Calculated properties

r²SCAN predicts that Nb8MoRh7 in I4mm (middle pair) (remark: doubtful: this method may have relaxed the cell to another structure than the given one) has a D(E) averaged from about 0.4 eV below to about 0.4 eV above E_F of 0.863 states/eV per atom and a binding energy E_b of the defect pair (negative for attraction) of -0.294 eV.
GGA-PBEsol predicts that indium at the aluminum position in W₂MoAl in P4₂/mmc (1 in 8) has a D(E) averaged from about 0.4 eV below to about 0.4 eV above E_F of 0.409 states/eV per atom.
SG4 predicts that Sc6PAs5 in C2/m has a D(E) averaged from about 0.4 eV below to about 0.4 eV above E_F of 0.157 states/eV per atom.
GGA-PBEsol gives platinum at the palladium position (site 2 of 2) in NaPd₃Ge₂ in Imma (1 in 18) a D(E) averaged from about 0.4 eV below to about 0.4 eV above E_F of 0.261 states/eV per atom.
r²SCAN gives RhPt₂ZnO₆ in Cmmm a D(E) averaged from about 0.4 eV below to about 0.4 eV above E_F of 0.206 states/eV per atom and a spin polarization P close to the Fermi level of -54.37 %.
AM05 predicts that Ag2In3Sn3 in C222 has a D(E) averaged from about 0.4 eV below to about 0.4 eV above E_F of 0.394 states/eV per atom.
HSE gives Ta5W4Ru in P4/mmm a D(E) averaged from about 0.4 eV below to about 0.4 eV above E_F of 0.463 states/eV per atom.
HSE gives a neutral aluminum-on-lanthanum antisite (site 1 of 5) in La₁₄YAl in P4/mmm (32-atom cell) a D(E) averaged from about 0.4 eV below to about 0.4 eV above E_F of 1.156 states/eV per atom.